Calculated properties

PBE0-D3(BJ)//ωB97X-D3(BJ) gives the pre-reactive complex of the abstraction NbI₅ + SiCl₃ → NbI₄ + SiCl₃I in the gas phase (doublet) (remark: not checked against measurements) a relative enthalpy ΔH at 298 K (isolated reactants taken as zero) of -25.7 kJ/mol.